Simulation summary

Within PBE0-D3(BJ) on r2SCAN+rVV10 geometries, one HCl molecule in amorphous sp²-BN (deepest energy well in a single cell, centered 2.97 Å from the closest atom of the undisturbed matrix, with a closest contact of 2.17 Å between H and N) (remark: not checked against measurements; the glass is a bond-switching model; for the intact gas, which may also react with the glass) is found to have a binding energy of the dissolved species in the host (free gas as zero, negative if bound) of -0.37 eV.

Within CCSD(T)//ωB97X-D3(BJ), gaseous CHFI2 (name: fluorodiiodomethane) (remark: not checked against measurements) is found to have an adiabatic ionization potential with rearrangement of the cation of 9.31 eV, a vertical electron affinity EA_v of 0.36 eV and an adiabatic electron affinity EA_ad of 1.21 eV.

Ge:P (Fd-3m, [P] = 3.4×10²⁰ cm⁻³, 0.781% of Ge sites) (periodic charge-neutral doping, pristine r2SCAN lattice constants, SOC not included, using the L-valley conduction band edge) was studied in TASK on r2SCAN geometries (remark: not checked against measurements), where its Fermi level relative to the conduction band minimum in the rigid-band model of the undoped host with the same number of electrons equals 0.275 eV and its electronic density of states at EF from the undoped band structure, rigidly filled with the same number of conduction electrons equals 2e+21 per eV per cm³.

Within ωB97M-V//ωB97X-D3(BJ), the gas-phase dissociation BCl2(OSiMe3)⁻ → BCl(OSiMe3) + Cl⁻ (remark: not checked against measurements; the ion is at best metastable; a dipole-bound anion wouldn't show in this basis) is found to have a dissociation energy D_0 of 1.36 eV.

Within ωB97M-V/SMD//B3LYP-D4 with no outer waters, aqueous [As(OH)3] (trigonal pyramidal, singlet) is found to have a minimum As–OH Wiberg bond order of 0.78 and a max. WBI(As–OH) of 0.80.

Within detailed balance with unit sticking on rev-vdW-DF2, MoF5 adsorbed on Mo(110) (remark: this method missed its lab check on binding energies; some starts fell apart, so it may be short-lived) is found to have a log10(k_des/s⁻¹) at 200 °C of -23.3, a log10(k_des/s⁻¹) at 300 °C of -16.0 and a log10(k_des/s⁻¹) at 400 °C of -11.0.

The C_Si–Cl_C pair in 4H-carborundum (4H polytype, charge +3, Cs symmetry, local vibrational mode: the 3rd highest of 4, mostly of atoms other than the defect's C, in a phonon gap) was studied in r2SCAN, where its squared amplitude of the mode's normalized mass-weighted eigenvector on one C atom 1.54 Å from the defect's C equals 0.42 and its squared amplitude of the mode's normalized mass-weighted eigenvector on one C atom 1.53 Å from the defect's C equals 0.27.

Within r2SCAN-D4//ωB97X-D3(BJ), the gas-phase dissociative electron attachment e⁻ + SiH3(CH2tBu) → SiH2(CH2tBu)⁻ + H (remark: not checked against measurements) is found to have a thermochemical threshold at 0 K of 2.59 eV.

Within PBEsol, amorphous CoSi2 (melt-quenched) (remark: not fully relaxed; a learned potential made the glass) is found to have a DOS at the Fermi level of 0.35 states/(eV atom) and an energy above the Fm-3m crystal of 0.282 eV/atom.

Within r2SCAN, an isolated Al adatom on C15-structured Al2Ca(311) with Ca termination (non-reconstructed surface, lowest-γ termination) (remark: this method missed its lab check on pure metals' adatoms; a lower path may exist; this ideal face wouldn't be stable in equilibrium) is found to have an Em (⊥ [0-11]) of 1.50 eV.

Within rev-vdW-DF2//r2SCAN+rVV10, AlCl3 on hydroxylated α-Al2O3(0001) (5.1 terminal OH, 5.1 bridging OH per nm²) (molecularly adsorbed at 0.73 per nm²) (remark: not checked against measurements; counts from the monomer, though the vapour can be largely dimers; a bond of the surface opens) is found to have an E_ads (negative for stable adsorption) of -2.37 eV.

Cleavage along a (0001) plane doped with V at Co sites in cobalt metal (Co) (P6_3/mmc, #194) (V areal density 4.78 nm⁻², i.e. 1 per 4 in-plane primitive cells, uncharged cell, interlayer spacing 1.98 Å at the cut) was studied in PBEsol, where its traction at a rigid opening displacement of 2.2 Å equals 6.60 GPa.

a vacuum-separated Hf0.5Zr0.5O2 (100) slab containing 6 cation layers and constructed from the monoclinic structure (space group P21/c) (cations ordered in alternating Hf and Zr planes, 2 HF per surface, in-plane cell area 27 Å²) was studied in LDA on r2SCAN+rVV10 geometries (remark: not checked against measurements), where its surface energy σ (mean of both faces, relative to the crystal and free HF at 0 K) equals -0.9 J/m², its relative energy ΔE taking the bulk m-phase (P21/c) and isolated HF at 0 K as zero equals -266.6 meV per cation and its ΔE_ads per HF vs. the bare slab (exothermic if negative) equals -2.442 eV.

Within r2SCAN+rVV10, TiO2:Gd,F (α-PbO2 structure, 1 Gd_Ti and 1 F_O per cell of 8 f.u.) (most stable configuration found, fully relaxed cell) (remark: this method missed its lab check; the α-PbO2-type cell is partly reconstructed; these methods wrongly put other TiO2 phases below rutile; the α-PbO2-type cell's phonons weren't tested) is found to have an energy with the rutile phase taken as zero of -58.0 meV per formula unit.

Within PBEsol ΔSCF on HSE06 geometries, an O atom (bonded to 2 Si at 1.63 Å with an angle of 131°; 4.9 Å from the defect's centre; 5.5 Å into the amorphous SiO2 from the interface) at an O vacancy (charge 0; 3.0 Å into the amorphous SiO2 from the interface) in a stack of amorphous InGaZnO4 with an amorphous SiO2 overlayer (remark: atoms' shifts narrowly missed their lab check; one small model of the interface; includes this model's interface dipole) is found to have an O 1s chemical shift from the average binding energy in the bulk-like region of the amorphous InGaZnO4 in the absence of the defect of 1.43 eV, an initial-state component of the O 1s binding-energy shift, referenced to the average peak position inside the pristine a-InGaZnO4 of -0.35 eV and a core-hole screening part of the oxygen 1s XPS peak shift from the mean position inside the defect-free amorphous InGaZnO4 layer of 1.78 eV.

Within B2GP-PLYP-D3(BJ)//ωB97X-D3(BJ), electron-impact ion-pair formation from gas-phase IrH(CO) producing IrH⁻ and CO⁺ (remark: not checked against measurements; spin-contaminated) is found to have a thermochemical threshold at 0 K of 15.53 eV.

The B_Si–C_Si pair in quartz (silicon(IV) oxide) (P3_221, #154) (charge 0, C1 symmetry, local vibrational mode: the highest of 6, mainly a stretch of O-C) was studied in r2SCAN, where its kinetic energy distribution (KED) fraction for the C atom in the defect equals 0.64, its fractional contribution to the kinetic energy of the mode from one oxygen atom located 1.20 Å from the defect carbon equals 0.35 and its angle of the mode eigenvector to the crystallographic c axis at the defect's carbon atom equals 56 degrees.

Within LAK on r2SCAN geometries, a Ga atom (bonded to 5 O; to 6 O without the defect; 2.47 Å from the defect) at interstitial H (charge -1; as a hydroxyl; nearest metals Ga at 2.5 Å, In at 2.5 Å, Ga at 2.5 Å, Ga at 2.8 Å and In at 2.9 Å) in amorphous InGaO_x (In/Ga = 1/5) (remark: such values missed their lab check; a learned potential made the glass; metals trap two of the electrons, and in HSE06 such forms are almost never as stable as charge +1; the sign means little, as η is near 1) is found to have a C_Q(⁷¹Ga) of -26.3 MHz.

Within r2SCAN+rVV10, the band of the antisymmetric Si-H stretch of SiH3 bonded to Ge (2 modes per cell) at the reacting site after the step SiH3Cl(g) → SiH3* + Cl* (at the two atoms of one dimer (bare Ge and bare Ge)) on otherwise H-covered Si(001)-2×1 (2.4 nm² cell) (remark: the product may have lower forms) is found to have a bond length averaged over the stretching bonds of 1.483 angstrom and a bond-parallel Cartesian force constant k∥ between the two bonded atoms of 16.9 eV/Å².

A Zr atom (bonded to 6 O at 2.03 to 2.29 Å and 1 H at 2.15 Å; bonded to the added H; 1.1 Å into the orthorhombic Hf0.5Zr0.5O2 from the interface) at interstitial H (charge -1; 0.4 Å into the amorphous SiO2 from the interface) in a stack of interface model of orthorhombic Hf0.5Zr0.5O2(100) on a-SiO2 was studied in r2SCAN ΔSCF on HSE06 geometries (remark: atoms' shifts narrowly missed their lab check; one small model of the interface; the alloy is an ordered stand-in), where its core-level Zr 3d binding-energy shift (relative to the mean line inside the orthorhombic Hf0.5Zr0.5O2 without the defect) equals -0.23 eV.

an α-In2Se3 vdW bilayer stacked AbBcA BaCcB with fourfold coordination in the two outer cation planes (anion sites in capitals, lowest plane first, at a biaxial strain of -1%) was studied in HSE06 on r2SCAN+rVV10 geometries (remark: not checked against measurements; a layer's own planes slip at some shifts, so it may keep its form only by symmetry), where its change in average atomic-site electrostatic potential from the bottom layer to the top layer equals 12.7 mV.

Within ωB97M-V//ωB97X-D3(BJ), gaseous TeHEt (name: ethylhydridotellurium) is found to have a contribution of tellurium 5p atomic orbitals to the molecular orbital holding the excess electron in the dissociated anion of 98 % and an excess-electron orbital RMS radius, dissociated anion of 1.7 angstrom.

the dissociation of star-shaped C4* into CCC* and C* on Ir(211) (star-C4: three bare carbon atoms around a fourth) was studied in harmonic transition-state theory on rev-vdW-DF2 (remark: this method missed its lab check on barriers), where its lg(k_rev/s⁻¹) at 300 °C, site-normalised, unit coverages equals -0.8.

An O atom (bonded to 1 Ga and 3 Zn; 3.17 Å from the defect) at an O vacancy (charge 0; the missing O was bonded to 1 Ga and 2 Zn; nearest metals Ga at 1.5 Å, Zn at 1.7 Å, Zn at 1.7 Å, Zn at 3.4 Å and Zn at 3.4 Å) in a-In–Ga–Zn–O with cation ratio In:Ga:Zn = 1:1:4 was studied in LAK on r2SCAN geometries (remark: such values missed their lab check; a learned potential made the glass), where its ¹⁷O QCC (C_Q) equals 2.12 MHz.

Within PBEsol, polar orthorhombic (Pca21) HfO2 with Y on 6.25% of the cation sites, Ti on 3.12% of the cation sites and compensating vacancies on 1.56% of the O sites (stress-free, one quasi-random Hf29Y2TiO63 cell, single domain, axis 1 the long one and 3 along the polarization as counted from fluorite) (remark: not checked against measurements) is found to have a d33 piezoelectric coefficient of -1.6 pm/V, a d31 piezoelectric coefficient of -2.7 pm/V, a d32 piezoelectric coefficient of -1.8 pm/V, a d15 piezoelectric coefficient of -2.0 pm/V, a d24 piezoelectric coefficient of 8.7 pm/V and an effective thin-film piezoelectric constant d33,f, clamped in plane, along c of -3.06 pm/V.

SiMe3Cl adsorbed on amorphous Si3N4 with 4.3 NH2 and 4.3 NH per nm² (molecularly adsorbed at 0.86 per nm²) was studied in RPBE-D3//r2SCAN+rVV10 (remark: not checked against measurements; one small patch, and a learned potential made the glass; the surface is metastable, as it has a lower form), where its E_ads (negative for stable adsorption) equals -0.57 eV.

the gas-phase protolysis AlCl3 + HN(CH3)2 → Al(N(CH3)2)Cl2 + HCl was studied in r2SCAN-D4//ωB97X-D3(BJ), where its 298 K reaction enthalpy equals 52.2 kJ mol⁻¹.

Within transition-state theory on optB88-vdW//r2SCAN+rVV10, the reaction Ru(EtCp)2 → C14H17Ru* + H* (by C-H scission; Ru(EtCp)2 = bis(ethylcyclopentadienyl)ruthenium) at a full inhibitor layer of N,N-dimethylaniline (bound by PhNMe2 → C8H10N* + ½ H2; 1.9 per nm²) on clean Ru(0001) (1.57 nm² periodic slab, gas held at 10 Pa) (remark: not checked against measurements; assumes that the H is carried off; with estimated vibrations) is found to have a log10(net TOF / s⁻¹) at 150 °C, without competing reactions of -8.1, a log10(net TOF / s⁻¹) at 250 °C, without competing reactions of -6.8 and a log10(net TOF / s⁻¹) at 350 °C, without competing reactions of -6.0.

Within rev-vdW-DF2, SiMe3(NHSiMe3) adsorbed on bare Pt(111) (coverage 0.94 per nm², reacted: split into Si2C5H16N (on Pt) and CH3 (on Pt), 1 Si-C bond opened) (remark: the same calculation in r2SCAN+rVV10 missed its lab check; other products may be lower) is found to have an energy change on reactive adsorption of the gas-phase molecule (negative if exothermic) of -2.07 eV.

one Re adatom on unsupported graphene with a tri-vacancy was studied in RPBE on r2SCAN+rVV10 geometries (remark: the same calculation in r2SCAN+rVV10 missed its lab check), where its energy of the lowest-energy site referenced to the adatom on the pristine sheet equals -8.62 eV and its energy relative to an adatom on the pristine sheet at the transition state for passing through equals -8.23 eV.

Within RPBE at r2SCAN's lattice, the C_O–C_O pair in baddeleyite-type hafnium(IV) oxide (charge +1, at a 3-fold site of O, C1 symmetry, local vibrational mode: the only one, mainly a stretch of C-C) (remark: its lab check passed, but had no case like this) is found to have a harmonic frequency ω of 1605 1/cm.

Within HSE06 on r2SCAN+rVV10 geometries, tetragonal (P42/nmc) ZrO2 with Cd on 3.12% of the cation sites and compensating vacancies on 1.56% of the O sites (stress-free, one quasi-random Zr31CdO63 cell) (remark: the same calculation in r2SCAN+rVV10 missed its lab check) is found to have a ΔE relative to the polar Pca2_1 phase of 22.4 meV per formula unit.